Computed values

Co2MoSi3 [P-4m2]
functional: HISS+SOC
remark: doubtful
calculated direct band gap: 0.764 eV

ordered Mg0.2Hg0.4Zn0.4Te [R3m], using the CdHg2Zn2Te5 cell parameters
functional: DD-r2SCANH+SOC
calculated direct band gap: 0.871 eV